Within DFT-LDA, a sheet of ordered Sn0.5Ge0.5S0.5Se0.5 [P21/m] (thickness of 2 layers) is found to have a cleavage energy of 0.33 J/m².
N substituting for O in U4Te3O4 [I4/mmm] (12.5% N) was studied in DFT (PBEsol), where its density of states within about 0.4 eV of the Fermi level equals 1.744 states/eV per atom, its spin polarisation near the Fermi level equals 93.04 %, its net spin moment of the cell equals 18.9 μB and its largest spin moment on one atom equals 1.885 μB.
Within PET-OMat-S (machine-learned potential), the (110) surface plane of IrNiSi [F-43m] (thickness t = 3.8 Å) is found to have a surface energy of 2.02 J/m².
Within TPSS, the point defect Cl_C in rhombohedral graphite (C) (3.12% Cl doping) (remark: doubtful) is found to have a computed widest gap near the Fermi level of 0.355 eV. In experiments on undoped C (diamond, Fd-3m), the band gap is 5.4 eV (298 K).
The point defect Zr_Sc in Sc6Si2C [Fm-3m] (site fraction 1/24) was studied in PET-OMAD-S (machine-learned potential), where its substitution energy equals 0.08 eV.
Within LDA+U, the (11-20) surface plane of CoAs2O6 [P-31m] (thickness t = 9.6 Å) (remark: not the ground state) is found to have a largest spin moment on one atom of 2.744 μB.
Within r2SCAN meta-GGA, the (110) surface of ScPdIn2 [C2/m] (6.7 Å film) is found to have a mean distance to the nearest neighbour of 2.848 Å, a distance between the film's outermost nuclei of 4.969 Å and a shortest distance between two atoms of 2.667 Å.
A sheet of InBiS [C2/m] (thickness of 3 layers) was studied in optB88-vdW, where its hole mass (harmonic mean over directions) equals 0.172 m_e.